{"compound": "C", "space_group": "Fd-3m", "system": "As on C's site next to As on C's site", "method": "r2SCAN", "binding energy (positive if they attract) (As_C(+1) + As_C(+1) → As_C–As_C(+2)) [eV]": -3.18}
{"compound": "X1 phase O5SiY2", "system": "O self-interstitial (O_i), under the most favorable growth conditions for the defect", "method": "r2SCAN with HSE06 band edges", "remark": "further charges may be stable", "formation energy with Fermi level at valence band top (charge +2) [eV]": 0.76}
{"compound": "AuLaSi3Sr", "space_group": "Fmmm", "method": "r2SCAN", "field gradient Vzz (Au) [×10²¹ V/m²]": 33.2, "field gradient's asymmetry (Au)": 0.04, "quadrupole coupling size (Au) [MHz]": 439, "highest NQR line (Au) [MHz]": 219}
{"compound": "La5Mg2Ru3", "space_group": "I2_13", "method": "r2SCAN", "bulk over shear modulus": 5.63}
{"compound": "O3SeZn", "space_group": "Pnma", "system": "Co-on-Zn substitution (CoZn), under the most favorable growth conditions for the defect", "method": "r2SCAN with HSE06 band edges", "formation energy with Fermi level at valence band top (charge +3) [eV]": -0.54, "formation energy with Fermi level at valence band top (charge 0) [eV]": 0.53}
{"compound": "argyrodite Cu8Se6Si", "space_group": "Pmn2_1", "system": "Ni-on-Cu substitution (NiCu), 4b position, fractional coordinates 0.19, 0.0, 0.21", "method": "DD-RSH-CAM", "remark": "By its imaginary polar vibration the perfect crystal would distort at 0 K, and these numbers are for the undistorted form", "transition level above valence band (+1/0) [eV]": 0.85, "transition level below conduction band (+1/0) [eV]": 0.72}
{"compound": "Al7N8Y", "space_group": "Cm", "system": "N self-interstitial (N_i)", "method": "r2SCAN with HSE06 band edges", "transition level above valence band (+3/+2) [eV]": 0.02}
{"compound": "GeSe3Sn2", "space_group": "Immm", "method": "r2SCAN+rVV10", "field gradient's asymmetry (Sn)": 0.13}
{"compound": "GaInS5Sr2", "space_group": "Cmc2_1", "system": "p-type carriers", "method": "r2SCAN with spin–orbit coupling", "highest power factor over relaxation time (600 K) [×10¹⁰ W/(m K² s)]": 21}
{"compound": "ordered Sn0.75Ge0.25O2", "space_group": "Immm", "system": "N-on-O substitution (NO), Wyckoff position 4h (0, 0.2, 0.5), at the chemical potential limit most favourable to the defect", "method": "r2SCAN with HSE06 band edges", "formation energy with Fermi level at valence band top (charge +3) [eV]": 0.82}
{"compound": "RhRuSnTi", "space_group": "F-43m", "method": "r2SCAN", "spin wave stiffness [meV Å²]": 1090, "exchange stiffness [pJ/m]": 7.0}
{"compound": "Cs2NpPu2Se6", "space_group": "C2/m", "method": "r2SCAN+rVV10 shifted to the HSE06 gap", "refractive index at long wavelengths": 2.33, "electronic permittivity": 5.47, "refractive index at 589 nm": 3.17, "birefringence at long wavelengths": 0.374, "birefringence at 589 nm": 1.529, "onset of direct absorption at 1 per μm [eV]": 1.88}
{"compound": "Be2GeLa2O7", "space_group": "P-42_1m", "system": "electrons in the conduction band", "method": "HSE06 with spin–orbit coupling", "Seebeck coefficient at 300 K (doping 1e+18 per cm³) [μV/K]": -410, "Seebeck coefficient at 300 K (doping 1e+19 per cm³) [μV/K]": -218, "Seebeck coefficient at 300 K (doping 1e+20 per cm³) [μV/K]": -72}
{"compound": "PtSeSn", "space_group": "Pca2_1", "method": "r2SCAN with spin–orbit coupling", "remark": "The undoped crystal's own electrons and holes change the coefficient by 10 μV/K or more up to 10¹⁹ per cm³ at 600 K and up to 10²⁰ at 900 K, and the second set's often at heavier doping and lower temperature too. Those values, of which some even have their sign reversed, hang on the gap, and on giving electrons and holes the same relaxation time. r2SCAN usually makes a gap too narrow. HSE06 gives these bands a gap of 0.67 eV", "undoped Seebeck coefficient (b, 300 K) [μV/K]": 36}
{"compound": "AsCaMn2O4", "space_group": "C2", "method": "HSE06", "calculated least direct gap [eV]": 2.47}
{"compound": "CoFeSi", "space_group": "P-62m", "method": "r2SCAN with spin–orbit coupling", "magnetic anisotropy constant [MJ/m³]": 0.71, "magnetic anisotropy energy [meV per magnetic atom]": 0.075, "magnetic anisotropy field [T]": 1.7, "magnetic hardness parameter": 0.89, "bound on the energy product [kJ/m³]": 222}
{"compound": "MnO4Ti", "space_group": "I-4m2", "method": "r2SCAN with spin–orbit coupling", "magnetic anisotropy constant [MJ/m³]": -0.032, "magnetic anisotropy energy [meV per magnetic atom]": -0.013}
{"compound": "CoIrNi2Rh", "space_group": "P2_1/m", "method": "r2SCAN with spin–orbit coupling", "magnetic anisotropy constant [MJ/m³]": 3.12, "magnetic anisotropy energy [meV per magnetic atom]": 0.40, "magnetic anisotropy field [T]": 8.7}
{"compound": "PdPt2V", "space_group": "I4/mmm", "method": "r2SCAN", "Curie Weiss temperature [K]": 82}
{"compound": "Cl6InNa3", "space_group": "P-31c", "system": "electrons in the conduction band", "method": "r2SCAN with spin–orbit coupling", "Seebeck coefficient at 600 K (doping 1e+21 per cm³) [μV/K]": -38}
{"compound": "Pt4Rh4Ru", "space_group": "I4/mmm", "method": "r2SCAN", "field gradient's asymmetry (Rh)": 0.17}
{"compound": "AgMnF4", "space_group": "I41md", "method": "r2SCAN with spin–orbit coupling", "orbital moments (spins along c, Mn) [μB]": -0.005, "orbital moments (spins along a, Mn) [μB]": -0.015}
{"compound": "CsAgIrCl6", "space_group": "P312", "method": "r2SCAN+rVV10", "calculated band gap with spin-orbit coupling [eV]": 0.10}
{"compound": "YRhCuAu", "space_group": "Pmmm", "method": "r2SCAN", "field gradient Vzz (Au) [×10²¹ V/m²]": 17.0, "field gradient's asymmetry (Au)": 0.60, "quadrupole coupling size (Au) [MHz]": 225, "highest NQR line (Au) [MHz]": 119}